Simulation summary

formula  space group  case  theory  remark  highest Γ-point phonon frequency [cm-1]
Pt2RuV  P4/mmm, tetragonal  at the lattice parameters of VFePt2  PET-OMat-S (machine-learned potential)  without LO-TO splitting  239
In5Al2As5Bi2  R3m  -  PET-MAD-S 1.6 (machine-learned potential)  without LO-TO splitting  363
Zn2SiO4-III  Pnma  +1.5% shear strain between [001] and [010]  DFT-PBEsol  without LO-TO splitting  998
Al4MgAgLa  P4/mmm, tetragonal  -  SOGGA  without LO-TO splitting  297